DFT results

When Ru on B's site in cubic BAs (F-43m) (charge +1) is calculated with hybrid DFT (HSE06) (remark: from a small supercell, whose images affect the defect strongly), the distance between Ru and its 4 nearest As neighbours is 2.28 Å and the radial force constant k_r between Ru and each of its 4 nearest As neighbours is 16.0 eV/Å².